crystal; symmetry; theory; average volume per atom [Å³/atom]
Rb2I2BrCl; Cm; GGA-PBEsol; 42.1
MgRuCuSn; F-43m; GGA-PBEsol; 15.4